DFT results

r2SCAN+U run on Al2VO8P (space group C2, No. 5) finished: density = 2.26 g/cm³, decomposition energy (negative if stable) = 31 meV/atom
r2SCAN meta-GGA run on PtNiNb (space group Imm2, No. 44) finished: density = 13.31 g/cm³, decomposition energy (negative if stable) = 25 meV/atom, cohesive energy = 6.10 eV/atom, Fermi-level density of states = 0.72 per eV per atom
GGA-PBE run on hP16-WB3 finished: density = 9.70 g/cm³, decomposition energy (negative if stable) = 10 meV/atom, cohesive energy = 7.08 eV/atom, Fermi-level density of states = 0.07 per eV per atom
r2SCAN+rVV10 run on orthorhombic VPO4 (space group Cmcm, No. 63) finished: density = 3.83 g/cm³, decomposition energy (negative if stable) = -65 meV/atom, cohesive energy = 5.91 eV/atom
r2SCAN+D4 run on α-Bi2Te3 finished: density = 7.50 g/cm³ [experiment: density = 7.7 g/cm³ (tetradymite)]
GGA-PBE run on CeMg8Al (space group C2/m) finished: density = 2.59 g/cm³, decomposition energy (negative if stable) = 43 meV/atom, cohesive energy = 2.01 eV/atom, Fermi-level density of states = 0.96 per eV per atom
r2SCAN+U run on V2Mn15O20 (space group P-4, No. 81) finished: density = 4.00 g/cm³, decomposition energy (negative if stable) = 52 meV/atom
rev-vdW-DF2 run on AuKTe (space group Pmma, No. 51) finished: density = 5.64 g/cm³
r2SCAN+U run on Cs2NiTcO6 (space group P-1) finished: density = 4.15 g/cm³, decomposition energy (negative if stable) = 63 meV/atom
r2SCAN meta-GGA run on TiEu2BaO5 (space group Immm, No. 71) finished: density = 7.11 g/cm³, decomposition energy (negative if stable) = 1 meV/atom, cohesive energy = 6.07 eV/atom, Fermi-level density of states = 0.17 per eV per atom
GGA-PBE run on YNiAs (space group P63/mmc) finished: density = 6.70 g/cm³, decomposition energy (negative if stable) = 7 meV/atom, cohesive energy = 5.04 eV/atom, Fermi-level density of states = 0.45 per eV per atom
r2SCAN meta-GGA run on ordered Hf0.5Zr0.5O2 (space group P2_1, No. 4) finished: density = 8.20 g/cm³, decomposition energy (negative if stable) = 19 meV/atom, cohesive energy = 7.66 eV/atom